| compound | case | theory | ionization energy [eV] |
|---|---|---|---|
| Sb$_{2}$SeTe$_{2}$ | isolated sheet, +3% uniaxial strain along a shortest lattice vector | HSE06@PBE | 5.28 |
| Al$_{2}$SeS | isolated sheet, on the lattice of Ga2SeS | DFT-PBEsol | 6.03 |